DFT results

NiSi5 in P-3m1, (0001) surface, no spin by r²SCAN -> work function φ 5.45 eV
Re2TcO7 in I-4m2, (100) surface by r²SCAN -> work function φ 5.22 eV
(110) MgMnN2 surface in I-42d by r²SCAN -> work function φ 4.29 eV
(011) B2CoTa2 surface in Immm by r²SCAN -> work function φ 3.82 eV